Formula; Symmetry; Theory; Result
C₉H₁₉ClN₂O₂S₂Si; Pc; r2SCAN+rVV10; "average N Bader charge -1.30 e; average H Bader charge 0.08 e; average Si Bader charge 2.96 e; average C Bader charge 0.33 e; average O Bader charge -1.36 e; average S Bader charge -0.65 e"
SrCaAuZn; Amm2; r2SCAN; N(E_F) including spin-orbit coupling 0.60 per eV per atom
LaInWO6; P-31c; r2SCAN; "effective hole mass parallel to the ab plane 6.1 m_0; hole effective mass along [001] 3.8 m_0"
Ti₂Ta₂Mo₃; C2/m; r2SCAN; "Fermi-level DOS projected onto Ti 3d orbitals (per eV per Ti atom) 1.33; Fermi-level DOS projected onto Ta 5d orbitals (per eV per Ta atom) 0.71; Fermi-level DOS projected onto Mo 4d orbitals (per eV per Mo atom) 0.74"
KSrRhO3; C2/m; r2SCAN; "NN Rh–O separation 1.92 Å; NN Sr–O separation 2.50 Å; NN K–O separation 2.72 Å"
C10H3Br2Cl2IN2; P1; r2SCAN+rVV10; "stiffness matrix element C24 0.1 GPa; stiffness matrix element C25 -0.3 GPa; stiffness matrix element C26 -4.7 GPa; stiffness matrix element C34 0.5 GPa; stiffness matrix element C35 0.5 GPa; stiffness matrix element C36 -0.3 GPa"
HgZn₂S₃; Fdd2; HSE06; "calculated min. direct gap 2.11 eV; calculated fundamental gap including spin–orbit effects 2.09 eV; calculated E_g^dir (with SOC) 2.09 eV"
Hf₄CuGe₄; C2/m; r2SCAN; stiffness matrix element C46 5.8 GPa